{"formula": "vacant N site near the interface of SiO2 on Si3N4", "case": "5.8 Å from interface 1 in a-Si3N4, coordinated by 3 Si", "xc": "HISS", "remark": "one site in one model; shallow levels aren't counted; includes a wider rearrangement of the stack; probably a metastable form", "stable charge state q at EF = EV (amorphous Si3N4) [e]": 3, "most stable charge state when EF lies at the CBM of a-Si3N4 [e]": -3}